Calculated properties

| Crystal | Space group | Case | Theory | Remark | Result |
|---|---|---|---|---|---|
| Mg3TaO4 | Cmmm | on the lattice of Mg3VO4 | r²SCAN | - | N(E) within ~0.4 eV of EF 0.291 states/eV per atom; G_VRH 111.2 GPa; E_Hill 285.4 GPa; Poisson's ratio (Voigt–Reuss–Hill average) 0.282; aggregate compressional wave velocity VP 7.241 km/s; S-wave velocity of the polycrystalline material 3.987 km/s |
| ZnSbAs | P213 | at 1 GPa | MS1 | - | N(E) within ~0.4 eV of EF 0.485 states/eV per atom |
| In₂Mn₇O₆ | #12 | - | r²SCAN | - | N(E) within ~0.4 eV of EF 0.376 states/eV per atom; electron spin polarization in an energy window around EF 43.11 %; maximum local spin moment 4.054 μB |
| Al₂N₂TaTi₃ | #164 | under uniaxial strain of -1.5% in the [112̄0] direction | PBEsol | - | N(E) within ~0.4 eV of EF 0.383 states/eV per atom; ΔE vs. the undeformed cell 2.787 meV atom⁻¹; σ_uniaxial (tensile > 0) -4.599 GPa |
| CaFeNiSi₂ | #119 | - | HSE06 | - | N(E) within ~0.4 eV of EF 0.266 states/eV per atom |
| RuCo2Ni2Si10 | R3m | -1.2% uniaxial strain along [0001] | r²SCAN | - | N(E) within ~0.4 eV of EF 0.254 states/eV per atom; ΔE vs. the undeformed cell 1.024 meV atom⁻¹; σ_uniaxial (tensile > 0) -2.109 GPa |
| Au₃In₅Ni₃Pd | #156 | - | HSE06 | - | N(E) within ~0.4 eV of EF 0.364 states/eV per atom |
| Au₂BaCu₂Mg₆ | #38 | - | r2SCAN+rVV10 | - | N(E) within ~0.4 eV of EF 0.505 states/eV per atom |
| C₆Ta₃Ti₂W | #164 | under uniaxial strain of -0.5% in the [112̄0] direction | optB88-vdW | - | N(E) within ~0.4 eV of EF 0.332 states/eV per atom |
| Cu₄Sn₂Sr | #140 | - | HISS | - | N(E) within ~0.4 eV of EF 0.227 states/eV per atom |
| Cu₄La₃Sn₄ | #217 | - | HSE06 | - | N(E) within ~0.4 eV of EF 0.458 states/eV per atom |
| GaU | #65 | relaxed from Cmmm | HSE06 | - | N(E) within ~0.4 eV of EF 0.711 states/eV per atom; electron spin polarization in an energy window around EF -7.10 % |
| Al₂Fe₂Ir₂MnTi | #115 | P4̄m2 configuration, 67% heteroatomic pairs | r²SCAN | doubtful: the cells may be in different spin or electronic states, so their differences needn't come from the stated change | N(E) within ~0.4 eV of EF 0.455 states/eV per atom; electron spin polarization in an energy window around EF 6.86 % |
| I₅P | #129 | under an applied pressure of 2 GPa | r2SCAN+D4 | doubtful | N(E) within ~0.4 eV of EF 0.588 states/eV per atom |
| HfSn2WSe8 | P3m1 | - | rev-vdW-DF2 | - | N(E) within ~0.4 eV of EF 0.258 states/eV per atom |
| AlCoNiSi₂ | #8 | - | PBEsol | - | N(E) within ~0.4 eV of EF 0.242 states/eV per atom; relative energy vs. P2/c ordering 4.289 meV atom⁻¹ |